La<sub>2</sub>ZnGe<sub>3</sub> (No. 69) / r2SCAN meta-GGA / average Bader volume per La atom: 23.7 Å³ / average Bader volume per Zn atom: 18.6 Å³ / average Bader volume per Ge atom: 24.3 Å³
C<sub>4</sub>H<sub>8</sub>Cl<sub>2</sub>N<sub>8</sub>Zn (No. 2) / r²SCAN+rVV10 / energy spacing of the two uppermost valence bands: 0.02 eV
ordered CaMg<sub>0.2</sub>Zn<sub>0.8</sub> (No. 123) / r2SCAN meta-GGA / partial DOS of Ca 3d states at E<sub>F</sub> per eV and Ca atom: 0.65 / partial DOS of Zn 3d states at E<sub>F</sub> per eV and Zn atom: 0.005
Sr<sub>2</sub>GaTcO<sub>6</sub> (No. 225) / r2SCAN meta-GGA / optical reflectivity R at 450 nm: 19 % / optical reflectivity R at 550 nm: 15 % / optical reflectivity R at 633 nm: 13 % / optical reflectivity R at 650 nm: 12 %
Ac<sub>2</sub>Zn<sub>6</sub>Si<sub>3</sub> (No. 189) / r2SCAN meta-GGA / mean net atomic charge of Ac from Bader analysis: 1.57 e / mean net atomic charge of Zn from Bader analysis: -0.03 e / mean net atomic charge of Si from Bader analysis: -0.99 e
Ba3Fe2ZrO9 (P-3m1) / r²SCAN+U / enthalpy of formation: -2.66 eV/atom
PbMn<sub>7</sub>O<sub>12</sub> (No. 204) / r²SCAN+U / plasma energy ħω_p: 2.70 eV / rms electron group velocity at E<sub>F</sub>: 4.83 ×10⁵ m/s / product of resistivity and mean free path: 32.8 ×10⁻¹⁶ Ω m² / degree of transport spin polarisation: 100 %
RbKSi<sub>2</sub>O<sub>5</sub> (No. 14) / r2SCAN meta-GGA / average Bader volume per Rb atom: 28.1 Å³ / average Bader volume per K atom: 19.5 Å³ / average Bader volume per Si atom: 2.8 Å³ / average Bader volume per O atom: 18.3 Å³